| Crystal | System | Method | Remark | Result |
|---|---|---|---|---|
| Ru(0001)-supported Cu3 cluster | most favorable adsorption geometry found, cluster unreacted with the surface | r2SCAN+rVV10 | this method missed its lab check; the program warned about an electronic state | energy gain per atom on clustering of isolated adatoms (positive if clustering is favorable) 0.21 eV; energy required to detach a single atom from the cluster onto the bare surface as an isolated adatom 0.44 eV |
| dissociation of adsorbed SiH₄ into adsorbed SiH₃ and H on the Ni/Si-terminated NiSi(111) surface | - | rev-vdW-DF2 | the saddle is mainly another motion than the bond's breaking | transition-state Si–H bond length for the bond being broken 1.55 Å; ν‡ (magnitude of the imaginary frequency, fixed slab) 11 cm-1; q_ads(TS), net Bader charge 0.02 e; ZPE correction to the forward barrier 0.01 eV |
| a Si dangling bond (backed by two O and one Si) near the interface of SiO2 on Si0.75Ge0.25(110) strained to Si | 1.4 Å into the amorphous SiO2 from interface 1, total charge +1, reaction: Si-H → bare Si + H in a nearby bond | HSE06 + transition-state theory with a kT/h prefactor | one path at one site in one model; this method missed its lab check | base-10 logarithm of the reverse rate constant (s⁻¹) including zero-point energy at 125 °C 7.7; base-10 logarithm of the reverse rate constant (s⁻¹) including zero-point energy at 400 °C 10.1 |
| the gas-phase dissociation TiCl3(OSiH3) → TiCl3 + SiH3O | - | CCSD(T)//ωB97X-D3(BJ) | not checked against measurements; some of this molecule's thresholds have a large triples correction | bond dissociation energy D_0 4.98 eV |